DFT results

ordered ZnSe$_{0.25}$S$_{0.75}$ (No. 215), point defect $\mathrm{Al_{Zn}}$, alloy with an ordered atomic arrangement; r2SCAN meta-GGA; minimum Al–S interatomic distance in charge state +1 2.28 Å; Al off-site displacement, q = +1 0.02 Å